amorphous indium gallium zinc oxide with an atomic ratio of In:Ga:Zn = 3:1:1, O atom (of a hydroxyl; neighbours In at 2.12 Å (which has 5 O), In at 2.31 Å (6 O); H at 0.979 Å; 0.98 Å from the defect) at interstitial H (charge +1; as a hydroxyl; nearest metals In at 2.5 Å, Ga at 2.6 Å, In at 2.7 Å, In at 2.7 Å and In at 2.8 Å) by LAK with a full core hole on r²SCAN geometries (remark: such values missed their lab check; a learned potential made the glass) → O K-edge XANES onset shift (same atom, with defect minus without) 2.27 eV, centre-of-gravity shift of the O K-edge absorption spectrum with respect to the same atom in the defect-free cell 1.13 eV
amorphous indium gallium zinc oxide with an atomic ratio of In:Ga:Zn = 2:1:1, O atom (neighbours Zn at 1.92 Å (which has 4 O), In at 2.03 Å (6 O), In at 2.13 Å (6 O); 3.4 Å from the defect) at an O vacancy (charge 0; the missing O was bonded to 2 In and 2 Zn; nearest metals In at 1.3 Å, In at 1.8 Å, Zn at 2.3 Å, Zn at 2.7 Å and Ga at 3.5 Å) by r²SCAN with a full core hole (remark: such values missed their lab check; a learned potential made the glass; includes a lasting rearrangement of the glass) → O K-edge XANES onset shift (same atom, with defect minus without) -0.52 eV, centre-of-gravity shift of the O K-edge absorption spectrum with respect to the same atom in the defect-free cell -0.05 eV
amorphous Ga2O3, O atom (neighbours Ga at 1.81 Å (which has 3 O), Ga at 1.89 Å (4 O), Ga at 1.97 Å (6 O); 2.83 Å from the defect) at an O vacancy (charge 0; the missing O was bonded to 3 Ga; nearest metals Ga at 1.3 Å, Ga at 1.8 Å, Ga at 1.9 Å, Ga at 3.2 Å and Ga at 3.4 Å) by LAK with a full core hole on r²SCAN geometries (remark: such values missed their lab check; a learned potential made the glass; includes a lasting rearrangement of the glass) → O K-edge XANES onset shift (same atom, with defect minus without) -0.20 eV, centre-of-gravity shift of the O K-edge absorption spectrum with respect to the same atom in the defect-free cell 0.11 eV
a-In-Ga-O (cation ratio In:Ga = 3:1), O atom (neighbours Ga at 1.84 Å (which has 4 O), In at 2.08 Å (5 O), In at 2.13 Å (5 O); 2.16 Å from the defect) at an O vacancy (charge +2; the missing O was bonded to 4 In; nearest metals In at 2.3 Å, In at 2.3 Å, In at 2.5 Å, In at 3.0 Å and In at 3.2 Å) by r²SCAN with a full core hole (remark: such values missed their lab check; a learned potential made the glass; includes a lasting rearrangement of the glass) → O K-edge XANES onset shift (same atom, with defect minus without) -0.17 eV, centre-of-gravity shift of the O K-edge absorption spectrum with respect to the same atom in the defect-free cell -0.39 eV
amorphous indium gallium zinc oxide with an atomic ratio of In:Ga:Zn = 10:1:1, O atom (neighbours Ga at 1.85 Å (which has 4 O), In at 2.04 Å (5 O), In at 2.22 Å (5 O); 2.87 Å from the defect) at an O vacancy (charge +2; the missing O was bonded to 3 In; nearest metals In at 2.3 Å, In at 2.5 Å, In at 3.0 Å, In at 3.2 Å and In at 3.5 Å) by r²SCAN with a full core hole (remark: such values missed their lab check; a learned potential made the glass) → O K-edge XANES onset shift (same atom, with defect minus without) -0.49 eV, centre-of-gravity shift of the O K-edge absorption spectrum with respect to the same atom in the defect-free cell 0.03 eV
InGaZnO4 (amorphous, low density, 5.53 g/cm³), O atom (neighbours Zn at 1.96 Å (which has 4 O), In at 2.08 Å (4 O), In at 2.13 Å (5 O), In at 2.46 Å (5 O); 2.51 Å from the defect) at an O vacancy (charge +2; the missing O was bonded to 1 In, 1 Ga and 1 Zn; nearest metals Ga at 2.0 Å, Zn at 2.1 Å, In at 2.3 Å, Ga at 2.6 Å and Ga at 3.3 Å) by r²SCAN with half a core hole (remark: such values missed their lab check; a learned potential made the glass; includes a lasting rearrangement of the glass) → O K-edge XANES onset shift (same atom, with defect minus without) -0.46 eV, centre-of-gravity shift of the O K-edge absorption spectrum with respect to the same atom in the defect-free cell -0.36 eV
a-In-Zn-O (cation ratio In:Zn = 1:3), O atom (of a hydroxyl; neighbours Zn at 1.98 Å (which has 4 O), In at 2.17 Å (5 O), Zn at 2.33 Å (5 O); H at 0.996 Å; 1.0 Å from the defect) at interstitial H (charge +1; as a hydroxyl; nearest metals Zn at 2.5 Å, In at 2.6 Å, Zn at 2.6 Å, Zn at 2.6 Å and Zn at 2.6 Å) by LAK with a full core hole on r²SCAN geometries (remark: such values missed their lab check; a learned potential made the glass) → O K-edge XANES onset shift (same atom, with defect minus without) 2.00 eV, centre-of-gravity shift of the O K-edge absorption spectrum with respect to the same atom in the defect-free cell 0.86 eV
glassy In2O3, O atom (of those within 4 Å) whose 1s level changes most at an O vacancy (charge 0) by LAK with a full core hole on r²SCAN geometries (remark: such values missed their lab check; a learned potential made the glass; most sites may ionize in a larger cell; some sites aren't minima in HSE06; some sites include a lasting rearrangement of the glass) → O K-edge XANES onset energy shift with respect to the same atom in the defect-free host, 12-site average -0.29 eV, O K-edge absorption onset shift relative to the same atom without the defect, minimum over 12 sites -0.83 eV, maximum signed shift among 12 sites of the O K-edge NEXAFS onset from that of the same atom in the defect-free cell 0.22 eV, spread (1 s.d.) of the X-ray absorption onset shift at the oxygen K edge among 12 sites 0.30 eV, shift of the onset of the O K-edge absorption (relative to the same atom without the defect, mean over the 5 sites where it's bonded to 3 In) -0.34 eV, shift of the onset of the O K-edge absorption (relative to the same atom without the defect, mean over the 7 sites where it's bonded to 4 In) -0.26 eV
a-In-Ga-O (cation ratio In:Ga = 1:1), O atom (neighbours Ga at 1.86 Å (which has 5 O), Ga at 1.88 Å (6 O), In at 2.07 Å (4 O); 3.52 Å from the defect) at an O vacancy (charge 0; the missing O was bonded to 1 In and 3 Ga; nearest metals In at 1.5 Å, Ga at 1.6 Å, Ga at 2.7 Å, Ga at 2.7 Å and Ga at 3.1 Å) by r²SCAN with half a core hole (remark: such values missed their lab check; a learned potential made the glass; includes a lasting rearrangement of the glass) → O K-edge XANES onset shift (same atom, with defect minus without) 0.10 eV, centre-of-gravity shift of the O K-edge absorption spectrum with respect to the same atom in the defect-free cell 0.08 eV
amorphous indium gallium zinc oxide with an atomic ratio of In:Ga:Zn = 1:3:6, O atom (neighbours Ga at 1.85 Å (which has 4 O), Zn at 2.01 Å (4 O), Zn at 2.04 Å (3 O), Zn at 2.29 Å (4 O); 3.11 Å from the defect) at an O vacancy (charge 0; the missing O was bonded to 1 In and 2 Zn; nearest metals Zn at 1.6 Å, Zn at 1.7 Å, In at 1.9 Å, Zn at 3.0 Å and Zn at 3.0 Å) by LAK with a full core hole on r²SCAN geometries (remark: such values missed their lab check; a learned potential made the glass) → O K-edge XANES onset shift (same atom, with defect minus without) -0.23 eV, centre-of-gravity shift of the O K-edge absorption spectrum with respect to the same atom in the defect-free cell -0.06 eV
amorphous indium gallium zinc oxide with an atomic ratio of In:Ga:Zn = 2:2:1, O atom (of a hydroxyl; neighbours Ga at 1.86 Å (which has 4 O), In at 2.31 Å (6 O), Zn at 2.39 Å (5 O); H at 0.973 Å; 0.97 Å from the defect) at interstitial H (charge +1; as a hydroxyl; nearest metals Ga at 2.4 Å, In at 2.5 Å, Zn at 2.8 Å, Ga at 2.9 Å and In at 3.4 Å) by r²SCAN with a full core hole (remark: such values missed their lab check; a learned potential made the glass) → O K-edge XANES onset shift (same atom, with defect minus without) 2.09 eV, centre-of-gravity shift of the O K-edge absorption spectrum with respect to the same atom in the defect-free cell 0.81 eV
amorphous indium gallium zinc oxide with an atomic ratio of In:Ga:Zn = 5:1:3, O atom (of a hydroxyl; neighbours In at 2.18 Å (which has 6 O), In at 2.19 Å (6 O), In at 2.27 Å (5 O); H at 0.984 Å; 0.98 Å from the defect) at interstitial H (charge +1; as a hydroxyl; nearest metals In at 2.3 Å, In at 2.5 Å, In at 2.6 Å, Ga at 2.6 Å and In at 3.2 Å) by r²SCAN with half a core hole (remark: such values missed their lab check; a learned potential made the glass) → O K-edge XANES onset shift (same atom, with defect minus without) 2.41 eV, centre-of-gravity shift of the O K-edge absorption spectrum with respect to the same atom in the defect-free cell 1.43 eV